Compound & Symmetry & Functional & Formation energy [eV per atom] \\
\hline
Ti$_{4}$GaC$_{2}$Se & P$\bar{6}$m2, no. 187 & HSE06 & -1.05 \\